Simulation summary

Q: What does B1WC give for CSe₂ (P4₂/mnm) (under 1.5 GPa)?
A: The calculated band gap is 2.7 eV.